Calculated properties

C38-type manganese aluminum germanide, point defect Mn_Al^{×}, 24-atom simulation cell, with respect to the elemental phases by DFT-PBEsol => defect formation enthalpy ΔHf 0.94 eV
In2Ga6Te3Se5 (P3m1) by PET-OMat-S+D3(BJ) (machine-learned potential) => G_VRH 16.54 GPa, VRH Young's modulus 41.52 GPa, single-crystal elastic constant C11 75.27 GPa, single-crystal elastic constant C12 21.95 GPa, single-crystal elastic constant C13 10.08 GPa, single-crystal elastic constant C33 37.73 GPa
GaScAl2O6 (R3) by DFT-PBEsol (remark: doubtful: it includes the strain energy of another functional's geometry) => formation energy per atom -2.87 eV atom⁻¹
Zr4TiC5 (C2/m) by DFT-PBE (remark: doubtful) => mean density of states in a window of roughly ±0.4 eV centred on EF 0.148 states/eV per atom
TiNbO4 (I-4m2), (100) facet, 5.9 Å slab by DFT-PBE => vacuum work function 3.69 eV
MoSeTe (P-6m2), point defect H_i^{×}, 24-atom simulation cell, with respect to the elemental phases by PET-MAD-S 1.6 (machine-learned potential) (remark: doubtful: it includes the strain energy of another functional's geometry) => defect formation enthalpy ΔHf 0.55 eV
B1 lead sulfide, (110) facet, 12.5 Å slab by HSE06@PBE => theoretical energy band gap 1.56 eV [measured: bulk PbS (galena, Fm-3m): band gap = 0.4 eV]
TiAl2 (Cmmm), neutral Al vacancy (site 3 of 3), 36-atom cell by DFT-PBE => mean radial displacement of the defect's first coordination shell (positive outward) -0.010 Å, largest displacement of a host atom 0.062 Å
Si3As4 (P-43m) by hybrid DFT (HSE06) => theoretical largest eigenvalue gap in the neighborhood of the Fermi level 0.790 eV, theoretical gap between the highest occupied and lowest unoccupied levels 0.790 eV
α-mercury sulfide, (10-10) facet, 8.3 Å slab by hybrid DFT (HSE06) => theoretical energy band gap 1.98 eV [measured: bulk HgS (hexagonal, P3121): band gap = 2.0 eV (300 K)]
EuGaAl2As (P3m1), point defect Fe_Al (7-fold site), on 1 of 12 sublattice sites by DFT-PBEsol => lattice parameter along the a axis 4.158 Å, lattice parameter c 7.105 Å, ⟨d⟩ from the doped site to its 7 NNs 2.529 Å, change in cell volume per atom -1.424 %
Rh3Si2 (P-3m1), (0001) surface, 15.1 Å film by MACE-MPA-0 (machine-learned potential) => surface formation energy 1.85 J m⁻²
Mo3ReS8 (Pm), two-dimensional structure, 1 ML by DFT-PBE => theoretical energy band gap 0.00 eV
defect chalcopyrite cadmium indium telluride (I-4), point defect Ga_Cd, on 1 of 5 sublattice sites by DFT (r2SCAN) (remark: doubtful) => substitutional energy 1.08 eV
lutetium oxychloride (LuOCl) (P4/nmm) by DFT-PBE => static k value 27.3
cubic boron arsenide (F-43m), (110) facet, 10.1 Å slab by HSE06@PBE => EA 4.35 eV